DFT results

When Y4Hf4Zn7Cd (space group I4/mmm) (close pair) is calculated with PBEsol, the density of states N(E) averaged over approximately E$_{F}$ ± 0.4 eV is 0.725 states/eV per atom and the pair interaction energy (negative = attractive) is -0.060 eV.

We ran HSE06 on a (1 0 1)-oriented surface of Ni$_{3}$InAl$_{2}$ (space group P4/mmm) (11.1 Å film) and found that its density of states N(E) averaged over approximately E$_{F}$ ± 0.2 eV is 0.308 states/eV per atom.

We ran v2-sregTM on a (1 0 0)-oriented surface of ZrIr$_{2}$In (space group I4/mmm) (8.6 Å film) and found that its density of states N(E) averaged over approximately E$_{F}$ ± 0.2 eV is 0.487 states/eV per atom.

We ran HSE06 on Ba$_{2}$SnSiS$_{6}$ (space group C2) (remark: doubtful: the cell and its end members may not have kept one structure) and found that its mixing energy relative to BaSiS$_{3}$ and BaSnS$_{3}$ in the C2/m structure is 18.72 meV atom⁻¹.

We ran r2SCAN+D4 on the point defect H$_\text{i}^{×}$ in cubic BaF$_{2}$ (24-atom cell) and found that its total magnetic moment per cell is 1 Bohr magnetons and its maximum local spin moment is 0.835 Bohr magnetons.

When the (010) surface of Sc6Te3SeS2 (space group C2/m) (11.6 Å film) is calculated with HSE06 (remark: doubtful: it includes the strain energy of another functional's geometry), the surface energy per unit area is 0.96 J m-2.

We ran MVS on LuBiO4 (space group I41/a) and found that its average electron effective mass is 0.32 m_0.

When a (0 1 0)-oriented surface of TaW$_{2}$Mo (space group Imm2) (4.5 Å film) is calculated with vdW-DF3-opt1, the theoretical energy gap is 0.00 eV.

We ran mBEEF on the (11-20) surface of NaMgCuF6 (space group P312) (10.3 Å film) (remark: doubtful: the run may have ended in a false, metastable or unconverged electronic or spin state) and found that its EA is 7.82 eV.

When a neutral Ca interstitial in Ca2Ag5Zn2 (space group P4/mmm) (36-atom cell, from the pure elements) is calculated with PBEsol, the defect formation energy is 1.41 eV.

When the point defect Ge$_\text{Si}$ (5-fold site) in SrCuSi$_{3}$ (space group I4mm) (1 in 27) is calculated with r2SCAN, the substitution energy is 0.03 eV.

We ran r2SCAN on hexagonal close-packed Ru and found that its lattice constant a is 2.703 Å and its length of lattice vector c is 4.265 Å. Experiment gives Ru (P63/mmc) a = 2.704, c = 4.279 Å (293 K, graphical extrapolation from 303 K, X-ray diffraction).

When the point defect Nb$_\text{Mo}^{×}$ in TiMo$_{2}$NbC$_{4}$ (space group P$\bar{1}$) (32-atom cell, from the pure elements) is calculated with r2SCAN+D3(BJ)-ATM, the defect formation energy is -1.28 eV.

We ran PBEsol on a (1 0 0)-oriented surface of BaRhPtIn$_{2}$ (space group P4/nmm) (7.0 Å film) and found that its surface energy per unit area is 0.94 J m-2.

We ran r2SCAN+rVV10 on a (1 0 1)-oriented surface of Ta$_{4}$CoP (space group P4/mcc) (7.7 Å film) (remark: doubtful: it includes the strain energy of another functional's geometry) and found that its surface energy per unit area is 3.01 J m-2.

When a (0 0 1)-oriented surface of ScPtAl (space group Pnma) (7.5 Å film) is calculated with r2SCAN, the surface energy per unit area is 1.70 J m-2.

We ran PBEsol on a (11$\bar{2}$0)-oriented surface of Ti$_{6}$Ta$_{2}$Mo (space group P$\bar{3}$) (7.8 Å film) and found that its surface energy per unit area is 2.20 J m-2.

When Hf$_{3}$MoS$_{4}$Te$_{2}$Se$_{2}$ (space group Cm) is calculated with PET-MAD-S 1.6 (machine-learned potential), the bulk elastic modulus is 42 GPa.

We ran r2SCAN on a (1 0 1)-oriented surface of Ta$_{3}$WMo$_{2}$ (space group P4/mmm) (12.1 Å film) and found that its WF is 3.83 eV.

We ran r2SCAN on a (1 0 0)-oriented surface of Ni$_{6}$GeTe$_{2}$ (space group I4mm) (7.4 Å film) and found that its WF is 4.62 eV.

When the point defect Va$_\text{Ti}^{×}$ in Ti$_{2}$NbCN$_{2}$ (space group I4/mmm) (30-atom cell) is calculated with HSE06, the density of states N(E) averaged over approximately E$_{F}$ ± 0.4 eV is 0.222 states/eV per atom.

When Mg substituting for S (site 1 of 3) in Cu2C3S3 (space group P-1) (1 in 12) is calculated with PBEsol, the substitution energy is 0.87 eV.

When the point defect Bi$_\text{Sn}$ in La$_{4}$Ag$_{3}$Sn (space group I4/mmm) (1 in 4) is calculated with PBEsol, the substitution energy is -0.14 eV.

We ran HSE06 on W$_{4}$Mo$_{3}$ (space group R3m) and found that its density of states N(E) averaged over approximately E$_{F}$ ± 0.4 eV is 0.386 states/eV per atom.